First-principles data

Bi8Ga15NiP8 (C2, #5), (20-1)-oriented surface
functional: r2SCAN+rVV10
specific surface energy: 0.86 J/m^2

W2Ti2C3 (R-3m, #166), (10-17)-oriented surface
functional: r2SCAN meta-GGA
specific surface energy: 1.90 J/m^2

orthorhombic perovskite strontium metaplumbate, (010)-oriented surface
functional: r2SCAN meta-GGA
specific surface energy: 1.00 J/m^2

BiBaBS4 (C2/m, #12), (101)-oriented surface
functional: r2SCAN+rVV10
specific surface energy: 0.38 J/m^2